Calculated properties

r2SCAN + a Boltzmann size-effect model run on L10 TiGa (P4/mmm), no grain boundaries, completely diffuse surface scattering, orientation average (remark: not checked against measurements; its bulk resistivity comes from a calculation that missed its lab check) finished: electrical resistivity at T = 295 K for a square cross-section interconnect line with 5 nm width = 37.8 μΩ·cm, electrical resistivity at T = 295 K for a square cross-section interconnect line with 10 nm width = 26.8 μΩ·cm, electrical resistivity at T = 295 K for a square cross-section interconnect line with 20 nm width = 21.3 μΩ·cm, electrical resistivity at T = 295 K for a square cross-section interconnect line with 50 nm width = 18.1 μΩ·cm
r2SCAN + a Boltzmann size-effect model run on titanium(III) nitride (TiN), (110) single crystal, in-plane transport perpendicular to [1-10], fully diffuse surface scattering (p = 0) (remark: not checked against measurements; its bulk resistivity comes from a calculation that missed its lab check) finished: electrical resistivity at T = 295 K for a square cross-section interconnect line with 5 nm width = 23.8 μΩ·cm, electrical resistivity at T = 295 K for a square cross-section interconnect line with 10 nm width = 20.1 μΩ·cm, electrical resistivity at T = 295 K for a square cross-section interconnect line with 20 nm width = 18.2 μΩ·cm